TiPt4Al3 (space group P4/mmm, tetragonal) | GGA-PBEsol (remark: without LO-TO splitting) | highest zone-center phonon frequency 382 cm-1
wurtzite cadmium selenide, (10-10)-plane biaxial strain: +1% | GGA-PBEsol (remark: without LO-TO splitting) | highest zone-center phonon frequency 180 cm-1
α-O (space group C2/m), at 1.5 GPa | LDA (remark: without LO-TO splitting) | highest zone-center phonon frequency 1606 cm-1
Mn2CoGa (space group F-43m, cubic), (001)-plane biaxial strain: +3.6% | r²SCAN (remark: without LO-TO splitting) | highest zone-center phonon frequency 279 cm-1
CsRbZnTe (space group F-43m, cubic) | PET-OMat-S (machine-learned potential) (remark: without LO-TO splitting) | highest zone-center phonon frequency 70 cm-1
Pb5Se4Te (space group R-3m, rhombohedral), +2% biaxial strain parallel to (0001), zero out-of-plane strain | HSE (remark: without LO-TO splitting) | highest zone-center phonon frequency 140 cm-1
CsNaAg2Se2 (space group P-3m1, trigonal) | GGA-PBEsol (remark: without LO-TO splitting) | highest zone-center phonon frequency 170 cm-1
InAl2Te3 (space group C2/m, monoclinic) | PET-OMat-S+D3(BJ) (machine-learned potential) (remark: without LO-TO splitting) | highest zone-center phonon frequency 408 cm-1
zinc-blende cobalt mononitride, uniaxial strain ∥ [110]: -3% | GGA-PBEsol (remark: without LO-TO splitting) | highest zone-center phonon frequency 652 cm-1
Mo2Cr3Fe (space group R-3m, rhombohedral), uniaxial strain ∥ [11-20]: +1.5% | GGA-PBEsol (remark: without LO-TO splitting) | highest zone-center phonon frequency 387 cm-1
strontium gallate (space group Fd-3m, cubic) | GGA-PBEsol (remark: without LO-TO splitting) | highest zone-center phonon frequency 687 cm-1
zinc metatitanate (space group Cmc2_1, orthorhombic), uniaxial strain ∥ [010]: +3% | r²SCAN (remark: without LO-TO splitting) | highest zone-center phonon frequency 764 cm-1
KTlSeS (space group Ima2, orthorhombic) | GGA-PBEsol (remark: without LO-TO splitting) | highest zone-center phonon frequency 268 cm-1
CsTlCu2Br3Cl (space group P1, triclinic), (001)-plane biaxial strain: +2.4% | r²SCAN (remark: without LO-TO splitting) | highest zone-center phonon frequency 355 cm-1
Cd3Zn4S6Se (space group R3m) | GGA-PBEsol (remark: without LO-TO splitting) | highest zone-center phonon frequency 337 cm-1
Zn6SSe5 (space group P3m1) | PET-OMat-S (machine-learned potential) (remark: without LO-TO splitting) | highest zone-center phonon frequency 303 cm-1
potassium metagallate (space group P6_3/mmc, hexagonal) | SevenNet-l3i5 (machine-learned potential) (remark: without LO-TO splitting) | highest zone-center phonon frequency 539 cm-1
LiYNiSi (space group F-43m, cubic), lattice parameters set to LiYPdSi values | AM05 (remark: without LO-TO splitting) | highest zone-center phonon frequency 377 cm-1
SrCaNI (space group P63mc) | r²SCAN (remark: without LO-TO splitting) | highest zone-center phonon frequency 445 cm-1
K4Se3S (space group P3m1, trigonal) | PBE0 (remark: without LO-TO splitting) | highest zone-center phonon frequency 374 cm-1
TiNb2Mo (space group Fm-3m, cubic) | GGA-PBEsol (remark: without LO-TO splitting) | highest zone-center phonon frequency 240 cm-1
Rb2YScSe4 (space group P2/m) | r²SCAN (remark: without LO-TO splitting) | highest zone-center phonon frequency 246 cm-1
ZrTiSi (space group I4/mmm, tetragonal), +2.4% biaxial strain parallel to (001), zero out-of-plane strain | r²SCAN (remark: without LO-TO splitting) | highest zone-center phonon frequency 323 cm-1
LuNi4Au (space group F-43m, cubic) | HSE (remark: without LO-TO splitting) | highest zone-center phonon frequency 324 cm-1